Simulation summary

Calculations on the reaction Ru(PhEt)(Et-chd) → Ru(PhEt)* + Et-chd* (Ru(PhEt)(Et-chd) = (1-ethyl-1,4-cyclohexadiene)(ethylbenzene)ruthenium) at a full inhibitor layer of pyridine (bound by pyridine → C5H4N* + ½ H2; 4.7 per nm²), less one molecule per cell, on bare (111) face of copper (1.48 nm² of surface per supercell) with r2SCAN+rVV10 (remark: not checked against measurements; the inhibitors move aside, over an unknown barrier) yield a reaction energy to the adsorbed products, relative to the separated reactants of 0.02 eV.

With transition-state theory on r2SCAN+rVV10, we obtain for HfCl4 adsorbed on a full inhibitor layer of butanethiol (bound by BuSH → C4H9S* + ½ H2; 5.0 per nm²), less one molecule per cell, on Mo(110), with half a layer of O in threefold hollows (2×1) (1.82 nm² cell) (remark: not checked against measurements; the reference layer relaxed to a lower form; with estimated vibrations) a log10(k_des/s⁻¹) for molecular desorption at 150 °C of 12.5.